Calculated properties

trigonal silver dicyanamide (AgC₂N₃), sheared by +2.25% between the [0001] and [112̄0] axes / HSE06+BSE / E_b (lowest direct exciton): 0.634 eV / excitation energy of the lowest-lying bright excitonic state: 3.877 eV / n at 589 nm including e–h interaction: 2.106